scandium yttrium gallium oxide (Sc6YGaO12) in #148 was studied in HSE06 (remark: doubtful: it includes the strain energy of another functional's geometry), where its enthalpy of mixing ΔH_mix from the R-3 end members Sc3YO6 and Sc3GaO6 equals -18.99 meV atom⁻¹.